Computed values

Compound, Space group, Method, Formation energy [eV/atom]
orthorhombic F7 Fe1 Re1, "C2221, No. 20", r2SCAN+U+rVV10, -2.39
orthorhombic Bi1 La1 S5 Sn1, "Pbam, No. 55", r2SCAN+rVV10, -1.12
monoclinic Mg3 O5 V2, "C2/m, No. 12", HSE06, -2.67
La7Ga3, P63mc, r²SCAN, -0.42